DFT results

Within GGA-PBEsol, TiSiO4 in P21, No. 4 is found to have a shortest interatomic distance d_min of 1.625 angstrom. ordered Hg0.5Zn0.5S0.75Se0.25 in P3m1, No. 156 was studied in GGA-PBE, where its computed E_LUMO − E_HOMO equals 0.000 eV. Within GGA-PBEsol, an ordered CdSe0.5Te0.5(11-20) slab in P3m1, No. 156 (6.8 Å film) (remark: doubtful: it includes the strain energy of another functional's geometry) is found to have a surface energy σ of 0.26 J/m^2. Ru substituting for Ir (Ru_Ir) in skutterudite IrSb3 (1 in 8) was studied in HSEsol (remark: doubtful), where its net spin magnetisation per cell equals 1 μ_B. Within RPBE, Sn substituting for Ga (Sn_Ga) in Ga2AlAs3 in Imm2, No. 44 (1 in 10) (remark: doubtful: it includes the strain energy of another functional's geometry) is found to have a ΔE_sub of 1.31 eV. PbGeAs2 in Cm, No. 8 was studied in PBE+D3(BJ), where its enthalpy of formation equals 0.12 eV per atom. Within HSE06@PBE, the (001) surface of Ir2SbAsS2 in P21 (17.7 Å film) is found to have a computed band gap of 1.05 eV. Within GGA-PBE, a neutral N vacancy (V_N) (site 2 of 2) in beta-Si3N4 (42-atom cell, N-rich) (remark: doubtful: it includes the strain energy of another functional's geometry) is found to have a formation energy E_f of 5.73 eV. a Cu2TiMg(110) slab in P4/mmm, No. 123 (4.4 Å film) was studied in PET-OMat-S (machine-learned potential), where its surface energy σ equals 1.29 J/m^2. a hexagonal perovskite MgCsCl3(11-20) slab (7.5 Å film) was studied in PET-OMat-S (machine-learned potential), where its surface energy σ equals 0.13 J/m^2. LuScSi2O7 in C2 was studied in vdW-DF (remark: doubtful: it includes the strain energy of another functional's geometry), where its enthalpy of formation equals -3.30 eV per atom. Within HSE, an α-MgH2(001) slab in P42/mnm, No. 136 (4.5 Å film) is found to have a computed smallest valence-to-conduction band gap at the same k-point of 4.255 eV. A 2D sheet of TaSTe in R3m, No. 160 (3 layers) was studied in r²SCAN (remark: doubtful), where its electron work function equals 4.90 eV. A 2D sheet of ordered HfSe1.5S0.5 was studied in GGA-PBE, where its CBM depth below vacuum equals 5.03 eV. a VZr2N3(10-10) slab in P-3m1, No. 164 (10.9 Å film) was studied in GGA-PBEsol (remark: doubtful), where its average nearest-neighbor distance equals 2.063 angstrom, its distance between the top and bottom atomic planes of the slab equals 9.692 angstrom and its shortest interatomic distance d_min equals 1.855 angstrom. A neutral Te vacancy (V_Te) in moncheite (PtTe2) (27-atom cell) was studied in GGA-PBEsol, where its average outward displacement of the defect's nearest neighbors equals 0.118 angstrom and its max. displacement of host atoms equals 0.189 angstrom. Within GGA-PBE, ordered Zr0.5Ti0.5NbN2 in C2/m, No. 12 is found to have a shortest interatomic distance d_min of 2.142 angstrom. Within optB88-vdW, a neutral Te vacancy (V_Te) (site 2 of 2) in a sheet of MoSeTe (36-atom cell, from the pure elements) (remark: doubtful: it includes the strain energy of another functional's geometry) is found to have a formation energy E_f of 1.63 eV. Si substituting for Sb (Si_Sb) in ordered AlP0.5Sb0.5 in R3m, No. 160 (1 in 7) was studied in MACE-MPA-0 (machine-learned potential), where its ΔE_sub equals 0.53 eV. ordered Hf0.25Zr0.25Ti0.5O2 in Pm, No. 6 was studied in revTPSS, where its computed band gap equals 2.95 eV. Within DFT-LDA, an ordered In0.5Ga0.25Al0.25N(11-20) slab in P3m1, No. 156 (6.7 Å film) (remark: doubtful: it includes the strain energy of another functional's geometry) is found to have a surface energy σ of 1.59 J/m^2. A 2D sheet of ordered GeSe0.5Te0.5 in Pmc21, No. 26 (3 layers) was studied in optB88-vdW (remark: doubtful: the cells may differ in a second way, such as a distortion that only some of them made, so their differences needn't come from the stated change), where its E_vac − E_VBM equals 4.18 eV. Within GGA-PBEsol, SnSc4O8 in C2/m, No. 12 is found to have a lattice constant a of 12.90 angstrom, a unit-cell parameter b of 3.260 angstrom and a c-axis length of 10.15 angstrom. Within GGA-PBEsol, a L12 PdFe3(111) slab (4.3 Å film) is found to have a net magnetization of 2.25 μB per atom.